Simulation summary

ruthenium substituting for Sc at the Σ11 (113)[1-10] symmetric tilt grain boundary in L1₂ Al3Sc, number of solute atoms per unit GB area = 0.9 nm⁻²; PBEsol (remark: not checked against measurements); ΔE_seg, most stable site, referenced to the like site in bulk Al3Sc (negative for binding) -1.07 eV